Compound, Symmetry, Case, Theory, Volume per atom [Å^3/atom]
Cs2LiInI6, P4/mmm, -, GGA-PBEsol, 41
Ag2In, Cm, -, DFT-LDA, 18
ZrVS4, Pc, spins ferromagnetic, GGA-PBEsol, 17
Zn2In2O5, P63/mmc, -, MACE-MPA-0 (machine-learned potential), 14